First-principles data

According to DFT (r2SCAN), orthorhombic Sc2Rh3Si2 [Ibam] has a density of 7.02 g/cc, a ΔE vs. competing phases of 74 meV/atom, an energy of cohesion of 5.85 eV per atom and a Fermi-level density of states of 0.59 per eV per atom.
According to DFT (r2SCAN), orthorhombic KAlOS [Cmce] has a density of 2.20 g/cc, a ΔE vs. competing phases of 91 meV/atom and an energy of cohesion of 4.72 eV per atom.